Calculated properties

At the DFT (PBEsol) level, cubic MgZnSc₄Se₈ (space group F4̄3m, no. 216) shows a formation energy per atom of -1.48 eV/atom.
At the rev-vdW-DF2 level, trigonal W₄SeTe₇ (space group P3m1, no. 156) shows a formation energy per atom of -0.10 eV/atom.
According to vdW-DF-cx, Hf2NbTi5Si8 (space group Pmm2) (remark: doubtful: it includes the strain energy of another functional's geometry) has a formation energy per atom of -0.54 eV/atom.
At the r2SCAN meta-GGA level, tetragonal Ge₂SSe (space group P4/nmm, no. 129) shows a formation energy per atom of -0.15 eV/atom.
According to PBE+D3, monoclinic Hg₃S₂Se (space group C2, no. 5) has a formation energy per atom of -0.20 eV/atom.
According to DFT (PBEsol), orthorhombic NiRh₂Al₅ (space group Pmm2, no. 25) has a formation energy per atom of -0.58 eV/atom.
At the DFT (PBE) level, MoNi (space group P4/mmm) shows a formation energy per atom of 0.01 eV/atom.
At the PBE+U level, orthorhombic Gd₃WB₇ (space group Cmcm, no. 63) shows a formation energy per atom of -0.50 eV/atom.
At the r²SCAN+rVV10 level, tetragonal CuZnO₂ (space group P4̄m2, no. 115) shows a formation energy per atom of -1.06 eV/atom.
According to DFT (PBEsol), hexagonal ScMn₆Sn₃Si₃ (space group P6̄m2, no. 187) has a formation energy per atom of -0.25 eV/atom.
At the r2SCAN meta-GGA level, TiZr2TaSe8 (space group C2/m) (remark: doubtful: it includes the strain energy of another functional's geometry) shows a formation energy per atom of -1.29 eV/atom.
According to PW91, cubic MnAl (space group Pm3̄m, no. 221) (remark: not the ground state; doubtful: it includes the strain energy of another functional's geometry) has a formation energy per atom of -0.12 eV/atom. Experimentally, MnAl (phase not stated) has a formation enthalpy of -43.4 kJ/mol.